Calculations on tricarbonyl(trimethylenemethane)ruthenium adsorbed on a full inhibitor layer of diethyl sulfide (bound by Et2S → C4H9S* + ½ H2; 2.7 per nm²), less one molecule per cell, on clean copper (111) surface (1.48 nm² cell, gas at 10 Pa) with transition-state theory on rev-vdW-DF2//r2SCAN+rVV10 (remark: not checked against measurements; the inhibitors move aside, over an unknown barrier; with estimated vibrations) yield a log10 θ_mol,eq (fractional, non-reactive) at 250 °C of -11.0.

Calculations on the reaction Ru(CH2CHCH2)2(cod)* → Ru(CH2CHCH2)(CH2CHCH)(cod)* + H* on Ru(0001) (cod: 1,5-cyclooctadiene) with rev-vdW-DF2 (remark: this method puts whole depositions too far uphill) yield a reaction energy with each species adsorbed separately of -2.58 eV.